Within r²SCAN, YBiGeO5 in Pbca is found to have a mean Bader charge (Y) of 2.30 e, a mean Bader charge (Bi) of 1.95 e, a mean Bader charge (Ge) of 2.45 e and a mean Bader charge (O) of -1.34 e.

CaY₂F₈ in Cm was studied in r²SCAN, where its mean Bader charge (Ca) equals 1.73 e, its mean Bader charge (Y) equals 2.41 e and its mean Bader charge (F) equals -0.82 e.